Task: estimate the r²SCAN+rVV10 result for BaZr(BO3)2 (No. 148).
Answer: K0 102 GPa

Task: estimate the r²SCAN+rVV10 result for As (No. 64).
Answer: E_form 0.00 eV/atom
Experimentally, As (yellow) has a formation enthalpy of 3.53 kcal/mol (298 K, relative to gray As).

Task: estimate the r²SCAN+DMFT on the frontier bands at 600 K with U = 3.2 eV and J = 0.47 eV result for Ca3Cr2O7 (No. 36) (u: 3.2, j: 0.47, bands: r2scan, kelvin: 600).
Answer: instantaneous on-site magnetic moment along a single axis from dynamical mean-field theory applied to the frontier bands 1.98 Bohr magnetons

Task: estimate the r²SCAN result for Ga2ReN3 (No. 8).
Answer: average volume per atom 11.4 Å^3/atom

Task: estimate the HSE06+D3 result for ScSnSbS5 (No. 11).
Answer: net magnetization 0.00 Bohr magnetons per atom

Task: estimate the r²SCAN result for a (210)-oriented MnFeSn surface (No. 62) (remark: perhaps lowered by a distortion).
Answer: surface energy γ 0.86 J/m²

Task: estimate the r²SCAN+U+rVV10 result for K2MoBr6 (P4/mnc).
Answer: average volume per atom 30.5 Å^3/atom

Q: What does r²SCAN give for ordered Ga0.5Al1.5O3 (No. 164)?
A: The average volume per atom is 9.3 Å^3/atom.

Q: What does HSE give for AgGaS2 (No. 166)?
A: The calculated min. direct gap is 0.91 eV.
When AgGaS2 (I-42d) is measured, the band gap is 2.56 eV.

Q: What does r²SCAN+rVV10 give for Cu3In2Ga3P2S6 (No. 121)?
A: The shear modulus is 36 GPa and the Young's modulus is 93 GPa.

Q: What does GGA-PBEsol give for a (210)-oriented V6InSn surface (No. 200)?
A: The surface energy γ is 2.11 J/m².

Q: What does r²SCAN give for MgTi2Au (No. 6)?
A: The average volume per atom is 17.4 Å^3/atom.